* short-circuited RuO2(100)/Hf0.5Zr0.5O2(001)/RuO2(100) capacitor with a polar Pca2_1 film and O-terminated electrodes, 8 cation planes thick, ordered alloy, rutile RuO2 strained to fit the film, abrupt single-domain model, polarization counted from cubic fluorite, with 1/2 O added for each outermost cation at its top interface: LDA on r2SCAN+rVV10 geometries (remark: not checked against measurements; sensitive to spin; such voltages were far off in lab checks, mostly with the wrong sign) built-in potential difference at zero D field (electron SBH, top minus bottom) 1.34 V